| Compound | System | Functional | Remark | ¹⁷O QCC (C_Q) [MHz] |
|---|---|---|---|---|
| low-density amorphous InGaZnO4 (4.75 g/cm³) | O atom (bonded to 2 Ga and 1 Zn; 3.59 Å from the defect) at an O vacancy holding one H (charge +1; as H on metal; the missing O was bonded to 1 In, 1 Ga and 1 Zn; nearest metals Zn at 1.8 Å, Ga at 2.2 Å, In at 2.2 Å, Ga at 3.2 Å and Zn at 3.7 Å) | HSE06 on r²SCAN geometries | such values missed their lab check; a learned potential made the glass | 4.19 |